Computed values

B2 ScRu (No. 221), Zr_Sc center, 25% Zr substitution; PBEsol; near-Fermi-level density of states (DOS, window half-width ≈ 0.4 eV) 0.657 states/eV per atom